First-principles data

With r2SCAN+rVV10, we obtain for K2PdI4 (I4/mmm) an electron mass (in the ab plane) of 0.44 m_e and an electron mass (along c) of 50 m_e.
With r2SCAN+rVV10, we obtain for orthorhombic Ba(NH3)2(BH4)2 (Pnc2) a mean electron mass of 0.65 electron masses.